Ag2SnTe2S [Cmc21] by r2SCAN+rVV10 → crystallographic density D_x 5.80 g/cm3, energy above the convex hull of competing phases 70 meV atom⁻¹, E_coh 3.12 eV per atom
SrGeO₄H₂ [I4̄2d, #122] by DFT-r2SCAN → crystallographic density D_x 4.16 g/cm3, energy above the convex hull of competing phases 16 meV atom⁻¹, E_coh 4.68 eV per atom
La3Pt2Cu [Pnma] by DFT-r2SCAN → crystallographic density D_x 9.37 g/cm3, energy above the convex hull of competing phases 30 meV atom⁻¹, E_coh 5.40 eV per atom, electronic density of states at the Fermi level N(E_F) 0.87 per eV per atom
ThCu₅Al₇ [Imm2, #44] by DFT-r2SCAN → crystallographic density D_x 6.27 g/cm3, energy above the convex hull of competing phases 7 meV atom⁻¹, E_coh 4.23 eV per atom, electronic density of states at the Fermi level N(E_F) 0.22 per eV per atom
LaNiRuGe₂ [P4/nmm, #129] by DFT-r2SCAN → crystallographic density D_x 8.13 g/cm3, energy above the convex hull of competing phases 12 meV atom⁻¹, E_coh 5.24 eV per atom, electronic density of states at the Fermi level N(E_F) 0.63 per eV per atom
MnFe₈ [R3̄, #148] by DFT-r2SCAN → crystallographic density D_x 7.65 g/cm3, energy above the convex hull of competing phases 52 meV atom⁻¹, E_coh 4.45 eV per atom, electronic density of states at the Fermi level N(E_F) 0.83 per eV per atom
cubic titanium monocarbide by r2SCAN+rVV10 → crystallographic density D_x 4.93 g/cm3, energy above the convex hull of competing phases -54 meV atom⁻¹, E_coh 7.33 eV per atom, electronic density of states at the Fermi level N(E_F) 0.12 per eV per atom; vs lab value: density 4.94 g/cm³ (cubic, single crystal, 298 K), cohesive energy 7.07 eV per atom (NaCl-type)
sulvanite-type copper tantalum selenide [P4̄3m, #215] by DFT-r2SCAN → crystallographic density D_x 6.27 g/cm3, energy above the convex hull of competing phases -90 meV atom⁻¹, E_coh 4.32 eV per atom
Ba₄Bi₂O [I4mm, #107] by r2SCAN+rVV10 → crystallographic density D_x 6.28 g/cm3, energy above the convex hull of competing phases -60 meV atom⁻¹, E_coh 4.12 eV per atom
Pb8Zr5Ti3O24 [I4mm], no spin by r2SCANh → crystallographic density D_x 7.94 g/cm3
Ba2Hf3Nb4O18 [P21/c] by DFT-r2SCAN → crystallographic density D_x 6.60 g/cm3, energy above the convex hull of competing phases 33 meV atom⁻¹, E_coh 7.02 eV per atom
Ba₃Sn₅ [Cmcm, #63] by DFT-r2SCAN → crystallographic density D_x 5.86 g/cm3, energy above the convex hull of competing phases 11 meV atom⁻¹, E_coh 3.52 eV per atom, electronic density of states at the Fermi level N(E_F) 0.46 per eV per atom
Ba₂InSbTe₅ [Pnma, #62] by DFT-r2SCAN → crystallographic density D_x 5.71 g/cm3, energy above the convex hull of competing phases -5 meV atom⁻¹, E_coh 3.39 eV per atom; vs lab value: Ba2InSbTe5 (orthorhombic): density 6 g/cm³ (153 K, calculated from X-ray cell)
CdAu₂SnSe₃S [Cm, #8] by r2SCAN+rVV10 → crystallographic density D_x 7.17 g/cm3, energy above the convex hull of competing phases 132 meV atom⁻¹, E_coh 3.20 eV per atom
Pd₈C [Fm3̄m, #225] by DFT-r2SCAN → crystallographic density D_x 11.23 g/cm3, E_coh 4.43 eV per atom, electronic density of states at the Fermi level N(E_F) 0.613 per eV per atom
LiRhIn2 [Fm-3m] by DFT-r2SCAN → crystallographic density D_x 8.35 g/cm3, energy above the convex hull of competing phases -20 meV atom⁻¹, E_coh 3.45 eV per atom, electronic density of states at the Fermi level N(E_F) 0.35 per eV per atom